Q: What does r2SCAN with half a core hole give for an O atom (neighbours Ga at 1.86 Å (which has 4 O), Zn at 1.90 Å (4 O), Zn at 1.96 Å (4 O), Zn at 2.09 Å (5 O)) in amorphous phase of In-Ga-Zn-O with 1:1:4 cation stoichiometry (defect-free, melt-quenched sample 1, broadened by 1 eV, energy scale aligned to the experimental peak of ZnO) (remark: not checked against measurements; a learned potential made the glass)?
A: The height of the only peak in the O K-edge absorption cross-section is 1.43 Mb.

Task: estimate the HSE06 hybrid DFT result for the Co_Hf defect in monoclinic hafnia (charge -2, spin 3/2, about C1 symmetry, nucleus: Hf with 7 O at 1.97 to 2.29 Å, 3.84 Å from the atom with the most spin).
Answer: ∫(ρ↑ − ρ↓) dV over the atom's Voronoi cell 0.004 electrons and integrated d spin density inside the atomic PAW sphere 0.004 electrons

Task: estimate the HSE06 hybrid DFT result for the Co_Zr defect in m-zirconium dioxide (μ_tot(q = 0) = 5 μB, μ_tot(q = -1) = 4 μB) (remark: from an extrapolated curve; such barriers missed their lab check, and real ones can be far lower).
Answer: classical thermal barrier for electron capture from the 1D configuration-coordinate model, starting charge state 0 2.20 eV and Marcus barrier height for electron trapping at the defect with charge 0 2.15 eV

Task: estimate the HSE06 on r2SCAN geometries result for a Zn atom (bonded to 4 O; 2.42 Å from the defect) at an O vacancy holding one H (charge -1; as H on metal; the missing O was bonded to 1 Ga and 3 Zn; nearest metals Ga at 1.5 Å, Zn at 1.7 Å, Zn at 1.8 Å, Zn at 2.0 Å and Ga at 3.3 Å) in amorphous gallium-zinc oxide (1:1 Ga:Zn) (remark: such values missed their lab check; a learned potential made the glass; metals trap two of the electrons, and in HSE06 such forms are almost never as stable as charge +1).
Answer: QCC C_Q for Zn-67 20.8 MHz

Task: estimate the DFT-LDA result for layered hexagonal (held flat) GaN with Zr on 12.5% of the cation sites and compensating vacancies on 4.17% of the cation sites (stress-free, one quasi-random Ga40Zr6N48 cell) (remark: not checked against measurements).
Answer: a-axis length 3.333 Å and lattice constant c 4.661 Å

Q: What does r2SCAN meta-GGA give for bcc-W(110)/rs-TaN(111)/bcc-W(110) with an Ta-terminated, 11-atomic-layer TaN film (stacking sequence from the bottom, 6:5:6 surface-cell match, coherency strain at most 1.3%, relative azimuthal rotation of close-packed rows between neighbours 19° then 19°) (remark: this method missed its lab check; an idealized interface)?
A: The work of adhesion Wad of the interface between TaN and the top W layer is 5.55 J m-2.

Task: estimate the r2SCAN-D4//ωB97X-D3(BJ) result for the gas-phase dissociative electron attachment e⁻ + MoO(OEt) → Mo(OEt) + O⁻ (remark: not checked against measurements).
Answer: Eth (thermochemical, 0 K) 5.30 eV

Task: estimate the r2SCAN meta-GGA result for the Fe_Si defect in diamond cubic silicon (μ_tot(q = +1) = 3 μB, μ_tot(q = 0) = 4 μB) (remark: the spin is unsure).
Answer: mass-weighted atomic displacement between the relaxed +1 and 0 charge states 1.04 amu^½ Å and maximum atomic displacement between charge states +1 and 0 0.06 Å